Calculated properties

Mg2Cu3Zn (P63/mmc), neutral zinc on the copper site (ZnCu), vs. pure elements, 36 atoms/cell; HSE06 (remark: doubtful: it includes the strain energy of another functional's geometry); energy of formation -0.1 eV
La2Ir3CuP4 (P-4m2), neutral copper on the lanthanum site (CuLa), vs. pure elements, 30 atoms/cell; rev-vdW-DF2 (remark: doubtful: it includes the strain energy of another functional's geometry); energy of formation 4.7 eV
La10Ge3As3 (P31m), neutral hydrogen in an interstitial position (H_{i}), vs. pure elements, 48 atoms/cell; PBEsol; energy of formation -1.1 eV
VMnGa (I4mm), neutral vanadium-site vacancy (v_{V}), vs. pure elements, 27 atoms/cell; r2SCAN+SOC; energy of formation 1.8 eV
TaNb3Co6Cu2 (Cm), neutral oxygen in an interstitial position (O_{i}), vs. pure elements, 36 atoms/cell; vdW-DF2 (remark: doubtful: it includes the strain energy of another functional's geometry); energy of formation -1.7 eV
RuRhAl12 (Amm2), neutral Rh vacancy, 56-atom cell, from the pure elements; HSE06 (remark: doubtful: it includes the strain energy of another functional's geometry); energy of formation 4.3 eV
Ta3TiC2Sn2 (P3m1), neutral tantalum interstitial (Ta_{i}), vs. pure elements, 32 atoms/cell; LDA (remark: doubtful: it includes the strain energy of another functional's geometry); energy of formation 5.7 eV
Bi5S7 (C2/m), neutral bismuth-site vacancy (VBi) (site 1 of 3), 36-atom supercell, Bi-rich conditions; HSE06 (remark: doubtful: it includes the strain energy of another functional's geometry); energy of formation -1.5 eV
Zr4NiCu (P4/mcc), neutral copper on the zirconium site (CuZr), vs. pure elements, 24 atoms/cell; LDA (remark: doubtful: it includes the strain energy of another functional's geometry); energy of formation 1.2 eV
Ta3In (Pm-3n), neutral In-on-Ta antisite, 32-atom cell, Ta-rich; PBEsol; energy of formation -0.4 eV
AuCu3 (Pmmm), neutral copper-site vacancy (VCu) (next to 2 Au and 10 Cu), 32-atom supercell, Au-rich conditions; HSE06 (remark: doubtful: it includes the strain energy of another functional's geometry); energy of formation 0.9 eV
Cd3HgZn3S7 (R3m), neutral sulfur-site vacancy (VS) (site 3 of 7), vs. pure elements, 42 atoms/cell; SevenNet-l3i5 (machine-learned potential); energy of formation 1.8 eV
Ba3Ga2 (P4/mbm), neutral barium-site vacancy (VBa) (15-fold site), 40-atom supercell, Ba-rich conditions; PET-OMat-S (machine-learned potential); energy of formation 1.3 eV
Fr2LiInCl6 (Fm-3m), neutral lithium-site vacancy (VLi), vs. pure elements, 40 atoms/cell; r2SCAN; energy of formation 4.7 eV
TiTe (I41md), neutral C interstitial, 36-atom cell, Ti-rich; MS0 (remark: doubtful: it includes the strain energy of another functional's geometry); energy of formation 2.2 eV
Sc6InGa (P4/mmm), neutral scandium-site vacancy (VSc) (next to 4 In and 8 Sc), vs. pure elements, 32 atoms/cell; rMS-RPBEl (remark: doubtful: it includes the strain energy of another functional's geometry); energy of formation 1.3 eV